- Be2GaLiSe4 (space group I-42m, tetragonal): HSE06 density ρ 4.317 g/cm3, average nearest-neighbor distance 2.304 Å, cell parameter a 5.389 Å, lattice parameter c 10.88 Å, avg. NN distance at the Li site (4 neighbors) 2.432 Å
- Fe6Ge2Ni3Si (space group Imm2, orthorhombic): r2SCAN density ρ 8.199 g/cm3, average nearest-neighbor distance 2.445 Å, cell parameter a 4.027 Å, b 12.08 Å, lattice parameter c 5.701 Å, mean bond length at the Ge site for 8-fold coordination 2.481 Å
- Cd3HgS4 (space group Amm2): r2SCAN density ρ 5.412 g/cm3, average nearest-neighbor distance 2.547 Å, cell parameter a 4.169 Å, b 8.330 Å, lattice parameter c 11.77 Å, avg. NN distance at the Hg site (4 neighbors) 2.566 Å
- La2O6PbTi (space group R-3, rhombohedral): HSE06 density ρ 6.981 g/cm3, average nearest-neighbor distance 2.104 Å, cell parameter a 6.075 Å, lattice parameter c 14.04 Å, avg. NN distance at the Pb site (6 neighbors) 2.505 Å
- AuIn2 (space group I4/mcm): r2SCAN density ρ 10.62 g/cm3, average nearest-neighbor distance 2.930 Å, cell parameter a 6.793 Å, lattice parameter c 5.780 Å, avg. NN distance at the Au site (10 neighbors) 2.938 Å; vs measured: AuIn2 (Fm-3m): density = 10.3 g/cm³
- O6Si2Sn (space group C2, monoclinic): r2SCAN density ρ 3.566 g/cm3, average nearest-neighbor distance 1.652 Å, cell parameter a 9.214 Å, b 4.837 Å, lattice parameter c 5.660 Å, lattice parameter β (conventional cell) 90.58 °
- C2SiTa (space group P63mc, hexagonal): r2SCAN density ρ 7.883 g/cm3, average nearest-neighbor distance 1.959 Å, cell parameter a 3.202 Å, lattice parameter c 11.06 Å, avg. NN distance at the Ta site (4 neighbors) 2.074 Å
- TiV6Ga (space group Amm2): r2SCAN density ρ 6.347 g/cm3, average nearest-neighbor distance 2.547 Å, cell parameter a 3.067 Å, b 8.392 Å, lattice parameter c 8.604 Å, avg. NN distance at the V site (14 neighbors) 2.785 Å
- Ca2MnN2 (space group C2/m): PBEsol (remark: not the ground state) density ρ 3.660 g/cm3, average nearest-neighbor distance 2.023 Å, cell parameter a 10.70 Å, b 4.936 Å, lattice parameter c 6.462 Å, lattice parameter β (conventional cell) 119.9 °
- GaSb (space group P42/mnm, tetragonal): r2SCAN density ρ 5.212 g/cm3, average nearest-neighbor distance 2.643 Å, cell parameter a 7.496 Å, lattice parameter c 4.343 Å, shortest Ga–X distance (X any atom) 2.643 Å; vs measured: GaSb (F-43m): density = 5.613 g/cm³ (300 K)
- Cd2SiSnSr (space group I4mm, tetragonal): PBEsol density ρ 6.191 g/cm3, average nearest-neighbor distance 2.833 Å, cell parameter a 4.601 Å, lattice parameter c 11.64 Å, avg. NN distance at the Cd site (8 neighbors) 3.029 Å
- Cu2Ga2SSe3 (space group C2, monoclinic): r2SCAN density ρ 5.299 g/cm3, average nearest-neighbor distance 2.337 Å, cell parameter a 12.24 Å, b 5.546 Å, lattice parameter c 5.528 Å, lattice parameter β (conventional cell) 116.5 °
- Li3SbSe4 (space group I-42m): r2SCAN density ρ 3.756 g/cm3, average nearest-neighbor distance 2.522 Å, cell parameter a 5.972 Å, lattice parameter c 11.37 Å, avg. NN distance at the Li site (4 neighbors) 2.562 Å
- Pt3S4Se2SnTe2 (space group Cm, monoclinic): r2SCAN+D3(BJ) density ρ 7.678 g/cm3, average nearest-neighbor distance 2.491 Å, cell parameter a 11.17 Å, b 7.483 Å, lattice parameter c 8.494 Å, lattice parameter β (conventional cell) 130.6 °
- BaNa2SiTe4 (space group I-42m, tetragonal): r2SCAN density ρ 4.251 g/cm3, average nearest-neighbor distance 2.789 Å, cell parameter a 8.067 Å, lattice parameter c 8.664 Å, mean distance between the Te site and its first-shell neighbors 2.523 Å
- SZn (space group Pmmn, orthorhombic): r2SCAN density ρ 3.806 g/cm3, average nearest-neighbor distance 2.318 Å, cell parameter a 3.824 Å, b 11.78 Å, lattice parameter c 5.661 Å, avg. NN distance at the Zn site (4 neighbors) 2.343 Å; vs measured: SZn (phase not stated): density = 4.079 g/cm³ (300 K)